MACE-MPA-0 (machine-learned potential) run on Nb3WMo2 (space group Cmmm) finished: min. optical phonon freq. at Γ (imag. as negative) = 118.8 1/cm
DFT-LDA run on chalcopyrite CuInSe₂ (space group I4̄2d, No. 122), Pb_Cu, 1 in 8 finished: calculated HOMO-LUMO gap = 0.000 eV
hybrid DFT (HSE06) run on NiBi₂F₈, Pb_Bi in a sheet, 1 in 6 (remark: not the ground state) finished: calculated largest gap near EF = 3.152 eV, calculated HOMO-LUMO gap = 1.442 eV, total spin magnetic moment of the cell = 7 Bohr magnetons, maximum site-projected spin moment = 1.802 Bohr magnetons
DFT (r2SCAN) run on CaPtPdIn (1 1 0) (space group F4̄3m, No. 216), 9.4 Å film finished: electronic DOS in a window of about ±0.2 eV centered on the Fermi energy = 0.314 states/eV per atom